compound; space group; case; theory; remark; result
Tl5Ag4Te4; I4/m; neutral Ag vacancy, Ag-rich; r2SCAN+rVV10; -; defect formation energy -0.16 eV
cubic Cu12PZr12; F-43m; non-spin-polarized; r2SCAN meta-GGA; -; energy of formation -0.20 eV/atom
cubic Al2IrLi; Fm-3m; -; r2SCAN meta-GGA; -; bulk modulus 148 GPa
tetragonal Pd7ScSi2; I4/mmm; (1 0 5) face; r2SCAN meta-GGA; -; surface energy 1.65 J/m2
Pb7Ti8SiO32; Fmm2; -; HSE06 hybrid DFT; -; net moment 0.00 μB/atom
tetragonal Cu2MnSnTe4; I-42m; (0 0 1) face; RPBE; -; adsorption energy of C by RPBE 4.20 eV
tetragonal CuRu3Tb4; P4/mmm; -; r2SCAN meta-GGA; 4f moments left out; net moment 0.00 μB/atom
α-O2Te; P4_12_12; -; HSEsol; -; net moment 0.00 μB/atom